Computed values

Formula, Space group, Case, Theory, Remark, eQV_zz/h for the technetium-99 nucleus [MHz]
rutile TiO2, P42/mnm, "Tc on Ti's site, charge +1, spin 1, about C2 symmetry, nucleus: Tc with 6 O at 1.85 to 2.04 Å, part of the defect and with the most spin", PBEsol on HSE06 geometries, not checked against measurements, 24.6